Calculated properties

When a vacant O site with chlorine introduced, located close to where amorphous Al2O3 meets the (001) face of bixbyite In2O3 (1.2 Å from interface 1 on the amorphous Al2O3 side) is calculated with HSE06 hybrid DFT (remark: one site in one model; a lower structure may be missing; not checked against measurements), the passivation reaction energy (negative if exothermic) exchanging atoms with Cl2 molecules (Fermi level at mid-gap of bixbyite In2O3) is -0.47 eV and the passivation reaction energy (negative if exothermic) from HCl, releasing 1/2 H2 (Fermi level at mid-gap of bixbyite In2O3) is 0.51 eV. We ran r2SCAN meta-GGA on an O vacancy with added Cl near the interface of amorphous SiO2 on amorphous InGaZnO4 (6.4 Å into the amorphous InGaZnO4 from interface 1) (remark: one site in one model; a nearby site is lower; a lower state of another sort isn't counted; a lower structure may be missing; not checked against measurements) and found that its passivation reaction energy (negative if exothermic) exchanging atoms with Cl2 molecules (Fermi level at mid-gap of amorphous InGaZnO4) is -1.26 eV and its passivation reaction energy (negative if exothermic) from HCl, releasing 1/2 H2 (Fermi level at mid-gap of amorphous InGaZnO4) is -0.30 eV. When a Si dangling bond (backed by three N) with added Cl near the interface of SiO2 on Si3N4 (2.0 Å from interface 1 on the amorphous Si3N4 side) is calculated with HISS (remark: one site in one model; the site was built around H, so may be tight; a lower structure may be missing; not checked against measurements), the passivation reaction energy (negative if exothermic) exchanging atoms with Cl2 molecules (Fermi level at mid-gap of amorphous Si3N4) is -3.35 eV and the passivation reaction energy (negative if exothermic) from HCl, releasing 1/2 H2 (Fermi level at mid-gap of amorphous Si3N4) is -2.33 eV. When a Ge dangling bond (backed by three Ge) with added Cl near the interface of HfO2 on Ge(001) (0.6 Å into the Ge from interface 2, the lower (001) face of Ge against HfO2) is calculated with r2SCAN meta-GGA (remark: one site in one model; the site was built around H, so may be tight; a lower structure may be missing; the passivant also bonds to other atoms; includes a wider rearrangement of the stack; not checked against measurements), the passivation reaction energy (negative if exothermic) exchanging atoms with Cl2 molecules (Fermi level at mid-gap of Ge) is -2.09 eV and the passivation reaction energy (negative if exothermic) from HCl, releasing 1/2 H2 (Fermi level at mid-gap of Ge) is -1.12 eV. We ran r2SCAN meta-GGA on a Ga dangling bond (backed by three N) with added Cl near the interface of SiO2 on the polar faces of GaN (distance from interface 1 0.7 Å, within GaN, (0001) Ga-face in contact with SiO2) (remark: one site in one model; the site was built around H, so may be tight; a lower structure may be missing; the passivant also bonds to other atoms; not checked against measurements) and found that its passivation reaction energy (negative if exothermic) exchanging atoms with Cl2 molecules (Fermi level at mid-gap of GaN) is -1.38 eV and its passivation reaction energy (negative if exothermic) from HCl, releasing 1/2 H2 (Fermi level at mid-gap of GaN) is -0.41 eV. When a Si dangling bond (backed by two Ge and one O) with added Cl near the interface of HfO2/SiO2 on Si0.75Ge0.25(001) strained to Si (interface 4: lower (001) face of Si0.75Ge0.25 abutting SiO2, 0.4 Å into Si0.75Ge0.25) is calculated with r2SCAN meta-GGA (remark: one site in one model; the site was built around H, so may be tight; a lower structure may be missing; not checked against measurements), the passivation reaction energy (negative if exothermic) exchanging atoms with Cl2 molecules (Fermi level at mid-gap of Si0.75Ge0.25) is -3.19 eV and the passivation reaction energy (negative if exothermic) from HCl, releasing 1/2 H2 (Fermi level at mid-gap of Si0.75Ge0.25) is -2.22 eV. We ran HSE06 hybrid DFT on an undercoordinated C site (three Si neighbors, one dangling bond) to which Cl has been added near the boundary between SiO2 and the polar planes of 4H-SiC (in the 4H-SiC, 0.9 Å away from interface 2 with SiO2, C face (000-1)) (remark: one site in one model; the site was built around H, so may be tight; a lower structure may be missing; not checked against measurements) and found that its passivation reaction energy (negative if exothermic) exchanging atoms with Cl2 molecules (Fermi level at mid-gap of 4H-SiC) is -0.96 eV and its passivation reaction energy (negative if exothermic) from HCl, releasing 1/2 H2 (Fermi level at mid-gap of 4H-SiC) is 0.02 eV. When a trivalent germanium defect (bonded to two Ge and one O) capped with Cl near the (001) Ge/Al2O3 interface (interface 1 (Al2O3 on the upper Ge(001) face), 0.8 Å into the Ge) is calculated with HISS (remark: one site in one model; the site was built around H, so may be tight; a lower structure may be missing; not checked against measurements), the passivation reaction energy (negative if exothermic) exchanging atoms with Cl2 molecules (Fermi level at mid-gap of Ge) is -1.89 eV and the passivation reaction energy (negative if exothermic) from HCl, releasing 1/2 H2 (Fermi level at mid-gap of Ge) is -0.87 eV.